formula; space group; case; method; remark; surface energy [J/m2]
corundum-type In2S3(11-20) surface; -; 6.6 Å slab; HSE06 hybrid DFT; -; 0.42
AgAu2Mg2(101) surface; P4/mbm, no. 127; 11.9 Å slab; HSE06 hybrid DFT; doubtful: it includes the strain energy of another functional's geometry; 0.93
Zr5C4N; Immm; (001) surface, 16.4 Å film; DFT (PBEsol); -; 3.58
Pd5Se2; C2/c; (001) surface, 8.2 Å film; HSE06 hybrid DFT; doubtful: it includes the strain energy of another functional's geometry; 0.80